Calculated properties

ωB97M-V//ωB97X-D3(BJ) predicts that the reaction VO(OH)(g) + e⁻ → VO(g) + OH⁺(g) + 2e⁻ (remark: not checked against measurements) has a 0 K thermochemical threshold energy of 17.54 eV.